First-principles data

Crystal  Case  Theory  Remark  Lower limit of lg(r_TiN(100)/r_SiO2) at 150 °C  Lower limit of lg(r_TiN(100)/r_SiO2) at 250 °C  Lower limit of lg(r_TiN(100)/r_SiO2) at 350 °C  Upper limit of lg(R_TiN(100)/R_SiO2) at T = 150 °C  Upper limit of lg(R_TiN(100)/R_SiO2) at T = 250 °C  Upper limit of lg(R_TiN(100)/R_SiO2) at T = 350 °C
adsorbate-free TiN(100) paired with non-crystalline SiO2 bearing 4.1 OH per square nanometre  initial uptake of bis(cyclopentadienyl)dimethylhafnium with no inhibitor, precursor at 10 Pa  transition-state theory on optB88-vdW//r2SCAN+rVV10 (no better than guessing on published processes)  r2SCAN+rVV10 missed its lab check on sticking probabilities; first steps on ideal surfaces, not a film's selectivity; one patch of a glass that a learned potential made; the limits are for a further step that takes 1 s or no time; the slab has a lower form; this approach missed its lab check on selectivity  -10.1  -9.5  -10.5  -7.1  -6.8  -6.6